Computed values

With ωB97X-D3(BJ), we obtain for the gas-phase reaction SiCl(CH3)3 + Si(OCH3)(OSiH3)3 → Si(CH3)3(OSi(OSiH3)3) + CH3Cl (second reactant: a molecular model of a methoxy group; surface modeled: silica) a length of the newly formed Si–O bond in the first product of 1.66 angstrom, a Si-O Mayer BO (bond formed, product 1) of 1.03, a Si Hirshfeld charge (reaction site, first product) of 0.46 e, a length of the newly formed C–Cl bond in the second product of 1.77 angstrom, a MBO(C–Cl) for the new bond in the second product of 0.97 and a Hirshfeld charge of the carbon atom in the second product of -0.08 e.

With rev-vdW-DF2, we obtain for Sc substituting for Al at the coincidence interface of Al3Sc(111) with two sheets of graphene (one antisite atom per 0.87 nm², matched at 3:16 surface cells, rotated by 30°, graphene strained by 1.8% and 1.8%) (remark: the same calculation in r2SCAN missed its lab check; an idealized interface, with no sites tried inside the graphene) a Rice-Wang change in the work of separation per antisite atom (negative if embrittling) (antisite atom on the graphene fracture surface) of 3.87 eV.

Calculations on a Ga atom (bonded to 4 O; to 5 O without the defect; 3.89 Å from the defect) at interstitial H (charge -1; as H on metal; nearest metals Ga at 1.6 Å, Ga at 2.3 Å, Ga at 2.6 Å, Ga at 2.7 Å and Ga at 3.1 Å) in non-crystalline Ga2O3 with r2SCAN (remark: not checked against measurements; a learned potential made the glass; usually not the lowest form at this charge; includes a lasting rearrangement of the glass; without the cell's charged background, about 0.2 eV higher per unit of positive charge; with the core hole its sign may differ) yield an initial-state Ga 1s binding energy relative to the average for gallium in the defect-free film of 0.31 eV and an initial-state Ga 1s core-level binding energy shift relative to the same atom in the defect-free structure of 0.01 eV.

Calculations on the surface reaction MoO2Cl2_ads → MoO2Cl_ads + Cl_ads on Mo(110) with 3.6 × 10¹⁴ cm⁻² of preadsorbed C2H5 (1.12 nm² surface supercell) with rev-vdW-DF2 (remark: this method missed its lab check on clean surfaces' barriers; no saddle, and the path may rise further) yield a highest energy on the proposed pathway, relative to the vapor-phase reactant of -4.33 eV.

Calculations on gaseous Nb(NEt2)2 (name: bis(diethylamido)niobium) with ωB97X-D3(BJ) yield a ZPE correction of 7.553 eV.

Calculations on an O atom (neighbours Ga at 1.87 Å (which has 4 O), Zn at 1.89 Å (4 O), Zn at 1.96 Å (4 O); 2.54 Å from the defect) at an O vacancy (charge 0; the missing O was bonded to 1 In and 3 Zn; nearest metals In at 1.6 Å, Zn at 1.8 Å, Zn at 2.2 Å, Zn at 2.6 Å and In at 3.2 Å) in non-crystalline InGaZnO4 (1 eV smearing, energy calibration from the experimental ZnO peak position) with r2SCAN with a full core hole (remark: not checked against measurements; a learned potential made the glass) yield an absolute height of the 1st of 4 peaks in the oxygen K-edge absorption spectrum of 1.05 Mb, an O K-edge absorption cross section at the 2nd of 4 peaks of 0.64 Mb, an absolute height of the 3rd of 4 oxygen K-edge absorption peaks of 0.57 Mb and an oxygen K-edge X-ray absorption cross section at peak 4 of 4 of 0.48 Mb.

With scalar-relativistic r2SCAN, we obtain for the helium–iodine neutral-atom pair in isolation (most stable electronic state found within the spin-unrestricted approach) a ⟨S²⟩ at 0.35 Å of 0.75, a ⟨S²⟩ at 0.4 Å of 0.75, a ⟨S²⟩ at 0.45 Å of 0.75, a ⟨S²⟩ at 0.5 Å of 0.75, a ⟨S²⟩ at 0.6 Å of 0.75 and a ⟨S²⟩ at 0.7 Å of 0.75.

Calculations on Li in an interstitial position (Li_i) in 4H-SiC with HSE06 + a hydrogenic model with r2SCAN's band mass (remark: a lower state may be missing; the host's gap may be too narrow; this method missed its lab check) yield a (+/0) donor level above the valence band of 3.09 eV and a (+/0) donor level below the conduction band of 0.05 eV.

With LC-ωPBE-D3(BJ)/SMD//B3LYP-D4 with no outer waters, we obtain for the aqueous conversion of [As(HPO4)(OH)4]⁻ (trigonal bipyramidal, singlet, ligand bound by 1 phosphoryl O, protonated at phosphoryl O) to [AsO(H2PO4)(OH)3]⁻ (trigonal bipyramidal, singlet, ligand bound by 1 phosphoryl O, protonated at phosphoryl O ×2) (balanced by liquid water; ligand, in any protonation state: phosphate) (remark: not checked against measurements) a standard ΔG at 25 °C of 11.8 kJ/mol.

Calculations on interstitial N in α-quartz SiO2 [P3221] (net spin 0 μB at charge -1 and 1 μB at charge -2, in a metastable form at charge -1) with r2SCAN + one-dimensional multiphonon theory with HSE06 coupling (remark: a lower electronic state was found; one charge is never the lowest (negative U); one vibration describes it poorly; from an extrapolated curve; other routes probably dominate; such values missed their lab check badly, and real capture can be far faster) yield a σ_p(T = 300 K) for direct multiphonon capture of a hole at a defect of charge -2 of 2e-24 cm².

Calculations on the reaction AsH3(g) + Cl* → AsH2* + HCl(g) (exchange with a surface group; the two bonds swap partners) at a surface Si atom on Cl-covered Si(001)-2×1 (2.36 nm² cell) with HSE06-D3(BJ)//r2SCAN+rVV10 (remark: not checked against measurements) yield a binding energy of the reactant to the surface (negative if bound) of -0.19 eV, an energy of the separated products relative to the separated reactants of 0.17 eV and a reaction energy ΔE_r before product desorption, referenced to the separated reactants of 0.34 eV.

Calculations on a native Si interstitial (Si_i) in beta-Si3N4 (total spin moment of 1 μB in the +3 charge state and 0 μB in the +2 charge state, with a metastable structure in the +2 charge state) with HISS yield a configuration coordinate displacement ΔQ for the +3/+2 transition of 1.90 amu^½ Å and a maximum atomic displacement between charge states +3 and +2 of 0.28 angstrom.

With DD-RSH-CAM, we obtain for interstitial Ni in 2H-MoSe2 [P63/mmc] (remark: a lower state may be missing; this method missed its lab check on levels) a ZPL (h⁺ capture at q = +1) of 0.85 eV and a Franck–Condon shift for hole capture at charge +1 of 0.75 eV.

Calculations on the reaction with liquid water that breaks the Ta–N bond in a TaO(OH)2-NHTaO(OH)2 cluster representing the oxidized surface of tantalum nitride (hydrolysis pathway, in pure water, 3 extra water molecules treated explicitly) with r2SCAN-D4/SMD//B3LYP-D4 (remark: this method missed its lab check; includes the metal's uptake of water; the metal may hold too few waters; forms with a further bridge, which can be much lower, were left out) yield a relative Gibbs energy of the pre-reactive complex (25 °C, separated reactants as zero) of -111.1 kJ/mol, a ΔG‡ (Ta–N cleavage, 25 °C, vs. separated reactants) of -69.4 kJ/mol and a Gibbs free energy change from the separated reactants to the product complex at 25 °C of -133.1 kJ/mol.

With CCSD(T)//ωB97X-D3(BJ), we obtain for dissociative electron attachment to gas-phase AsO2I yielding AsOI⁻ + O (remark: not checked against measurements) a 0 K thermochemical threshold energy of 1.17 eV.

Calculations on the reaction Al(C2H5)* + H* → Al* + C2H6* on γ-TiAl(110) with non-spin-polarized r2SCAN+rVV10//rev-vdW-DF2 (remark: the same calculation in rev-vdW-DF2 missed its lab check; these minima needn't be the lowest) yield a forward E_b with the local minimum just ahead of the TS on the path as initial state of 1.633 eV and an E_TS − E(local minimum just after the TS) of 1.153 eV.

Calculations on Nb4CuSi [P4/mcc] (r2SCAN structure) with r2SCAN with spin–orbit coupling + Boltzmann transport with a constant relaxation time (remark: the same calculation in r2SCAN missed its lab check on Hall coefficients for a constant mean free path; the mean Hall coefficient's sign depends on the scattering that is assumed; so anisotropic that a polycrystal's value can lie far from the mean) yield an ordinary Hall coefficient for B ∥ a and ω_cτ ≪ 1 at 295 K (R_H < 0 for electrons) of -2.86 ×10⁻¹⁰ m³/C, an ordinary weak-field Hall coefficient at 295 K with the field along the c axis (negative for electron-like carriers) of 0.799 ×10⁻¹⁰ m³/C and a directional mean of the ordinary Hall coefficient for ω_cτ ≪ 1 at 295 K (R_H < 0 for electrons) of -1.64 ×10⁻¹⁰ m³/C.

With RPBE on r2SCAN geometries, we obtain for Ru migration by the interstitial mechanism in Hf [P63/mmc] (remark: not checked against measurements; a lower path may be missing) a formation energy of the highest transition state for Ru migration, referenced to bulk Ru of 1.84 eV.

Calculations on Pt at the coincidence interface of Cu(111) with N-terminated TiN(111) (one solute atom per 0.66 nm², matched at 4:3 surface cells, rotated by 30°, TiN strained by -2.4% and -2.4%) with r2SCAN (remark: not checked against measurements; an idealized interface, with no sites tried inside the TiN) yield a free-surface segregation energy, solute on the TiN fracture surface, referenced to a substitutional site in bulk copper (negative if bound) of 2.84 eV.

With ωB97M-V//ωB97X-D3(BJ), we obtain for the gas-phase dissociative electron attachment e⁻ + Sn(allyl)Cl3 → Sn(allyl)Cl2 + Cl⁻ (remark: not checked against measurements) a 0 K thermochemical threshold energy of 0.06 eV.

With PBEsol, we obtain for layered hexagonal (held flat) Al0.83Sc0.17N with O on 6.25% of anion sites and compensating vacancies on 2.08% of cation sites (fully relaxed Al39Sc8N45O3 supercell, one special quasi-random structure) (remark: not checked against measurements) an a-axis lattice constant of 3.369 angstrom and a lattice parameter c of 4.198 angstrom.

Calculations on the band of the symmetric Hf-O stretch of OH bonded to two Hf (mixed with the symmetric Hf-O stretch of O bonded to two Hf; skeletal bend at Hf bonded to two Cl and three O; one mode per cell) at the reacting site before the step (O)2HfCl2* + H2O → (O)2HfCl(OH)* + HCl (earlier: HfCl4 binds at O-H and loses Cl as HCl, then the grafted group loses Cl as HCl to another O-H) on hydroxylated m-HfO2(-111) with 2.3 terminal and 2.3 bridging OH groups per nm² (1.3 nm² supercell) with r2SCAN+rVV10 (remark: less sure, as it couples to atoms that were held) yield a contribution of the assigned motion to the band of 21 %.

Calculations on an unsupported (110) film with a thickness of 1.16 nm, made of cubic Ag [Fm-3m] (conduction along [001] at 300 K, 8 atomic planes thick) with PBEsol on rescaled r2SCAN geometries (remark: not checked against measurements) yield a width-normalized ballistic conductance at ΔE_F = -0.2 eV of 11.4 G₀/nm, a width-normalized ballistic conductance at ΔE_F = -0.1 eV of 11.5 G₀/nm, a width-normalized ballistic conductance at ΔE_F = +0.1 eV of 11.5 G₀/nm and a width-normalized ballistic conductance at ΔE_F = +0.2 eV of 11.7 G₀/nm.

With B2GP-PLYP-D3(BJ)//ωB97X-D3(BJ), we obtain for the unimolecular decomposition of C2H4 to 2 CH2 in the gas phase (parent molecule: ethylene) (remark: not checked against measurements) a ΔE_diss(0 K) of 7.33 eV.

With ωB97M-V//PBE0-D3(BJ), we obtain for the gas-phase reaction InCl2(NHEt) → InHCl2 + HN=CHMe (remark: not checked against measurements) a one-step activation enthalpy at 298 K of 145.3 kJ/mol, a Δ‡G (one step, 298 K, 1 bar) of 149 kJ/mol, a Δ‡G (one step, 500 K, 1 bar) of 150 kJ/mol and a Δ‡G (one step, 700 K, 1 bar) of 151 kJ/mol.

Calculations on Sn(NMe2)4 adsorbed on bare C54-TiSi2(001) (intact molecule, surface coverage 0.64 nm^-2) with r2SCAN+rVV10 (remark: not checked against measurements; partly dissociated, with a bond stretched by over 18%; the thin slab distorts; the surface is metastable, as it has a lower form; at best metastable, as a reacted form is lower in r2SCAN+rVV10) yield an energy of adsorption, negative when adsorption is favorable of -3.55 eV.

With r2SCAN+rVV10, we obtain for the reaction Si-Si + H2 → Si-H + H-Si of one molecule with one Si-Si bond in a-SiC:H with 42 at.% H (modeled as Si40C44H60) (at one 2.28 Å bond picked as typical, with the attacked Si bonded to 2 C and 2 Si, and the leaving Si to 3 C and 1 Si at angles of 103°, 112° and 117° to the bond, at the transition state) (remark: the glass is a bond-switching model; other bonds change too; leaves out any barrier to the bond's final parting) an imag. freq. (rest of host fixed) of 911 1/cm, a distance between the attacked and leaving Si atoms of 2.56 angstrom, an internuclear distance r between the target silicon and the molecule's hydrogen atom that attacks it of 1.66 angstrom, a distance between the molecule's attacking and transferred hydrogen atoms of 1.31 angstrom and a distance between the leaving-group silicon and the transferring hydrogen of 1.72 angstrom.

With r2SCAN+rVV10, we obtain for a vacancy of B beside a vacancy of N in free-standing monolayer h-BN (remark: not checked against measurements) a formation energy when neutral (from α-B and N2 gas) of 11.82 eV, a neutral-state formation energy at the B-rich chemical potential limit of 9.13 eV and a neutral-state formation energy at the N-rich chemical potential limit of 9.13 eV.

Calculations on the product complex for the gas-phase ligand-exchange reaction InF3 + AlH(CH3)2 → InHF2 + Al(CH3)2F (singlet state) with PBE0-D3(BJ)//ωB97X-D3(BJ) (remark: not checked against measurements) yield a relative enthalpy at 298 K (vs. separated reactants) of -365.6 kJ/mol.

Calculations on a free-standing 0.63 nm diameter [2-1-10] nanowire of Os [P63/mmc] (6 atoms per repeat) with r2SCAN (remark: its moments are unsure; another spin state competes) yield a max. site magnetic moment of 0.00 Bohr magnetons.

With rev-vdW-DF2//r2SCAN+rVV10, we obtain for the reaction HfCp(OMe)3 → Hf(C5H5)(OMe)2* + OMe* (HfCp(OMe)3 = (cyclopentadienyl)trimethoxohafnium) on bare TiN(100) surface (1.16 nm² surface unit cell) (remark: r2SCAN+rVV10 missed its lab check on barriers; crowded by its periodic images) an E_a from the adsorbed state of 1.33 eV and a transition-state energy relative to the separated reactants of -1.55 eV.

Calculations on a Zn atom (bonded to 4 O; 2.84 Å from the defect) at an O vacancy (charge +2; the missing O was bonded to 2 Ga and 2 Zn; nearest metals Ga at 1.8 Å, Ga at 2.4 Å, Zn at 2.5 Å, Zn at 2.8 Å and Zn at 2.8 Å) in amorphous Ga-Zn oxide (Ga:Zn = 1:1) with LAK on r2SCAN geometries (remark: such values missed their lab check; a learned potential made the glass; includes a lasting rearrangement of the glass) yield an electric quadrupole interaction constant C_Q(⁶⁷Zn) of -26.1 MHz.